Simulation summary

HSE06, with r2SCAN's spin-orbit correction and a shift set by hand predicts that Li8GeO6 (P6_3cm) (wavelength: 193, thickness: 2000, diameter: 50, bias: 3, gap: HSE06, bands: semilocal, shift: 0.75) (remark: with an input set by hand) has a computed band gap in the photodiode of 6.24 eV. r2SCAN+rVV10 gives TlEr3Te2 (C2/m) (temperature: 300) (remark: without scattering by electrons; metallic, and in good metals electrons carry most of the heat; the lattice part leaves out scattering by electrons, so may be too high) a lattice thermal conductivity in its best direction at 300 K by the Boltzmann equation in r2SCAN of 8.61 W/(m K), a mean lattice thermal conductivity with one isotope of each element at 300 K by the Boltzmann equation in r2SCAN of 6.99 W/(m K), a lattice thermal conductivity along a at 300 K by the Boltzmann equation in r2SCAN of 7.90 W/(m K), a lattice thermal conductivity along b at 300 K by the Boltzmann equation in r2SCAN of 5.77 W/(m K) and a lattice thermal conductivity along c at 300 K by the Boltzmann equation in r2SCAN of 7.78 W/(m K). r²SCAN gives PdVO4 (I4_1md) a computed band gap of 0.00 eV. r²SCAN predicts that Y6ZrO12 (R-3) has a formation energy of -3.58 eV/atom. r²SCAN predicts that the (301) surface plane of BiMg2O2(PO4) (Pnma) has an ionization energy of 5.33 eV. PBEsol, with HSE06's band energies predicts that Ga2SiTe (I-42d) has a momentum relaxation time of electrons of 47 fs, an electron mobility from full matrix elements, along the best axis of 310 cm²/(V s), a size of the Seebeck coefficient with 10¹⁸ electrons per cm³, by that model of 490 μV/K, an electrons' density-of-states mass on HSE06's bands of 1.08 mₑ, an electron mobility in the basal plane, where the crystal is tetragonal, trigonal or hexagonal of 310 cm²/(V s) and a weighted electron mobility, the mobility times the density-of-states mass to the power 3/2 of 280 cm²/(V s). r2SCAN with the gap of HSE06, with independent particles gives KNaGdTaO5 (P4/nmm) a film's extinction coefficient k at 248 nm of 0.00 and a film's refractive index n at 248 nm of 2.05. r2SCAN+rVV10 gives Zn2SeS (P-4m2) a net magnetic moment of 0.00 μB/atom.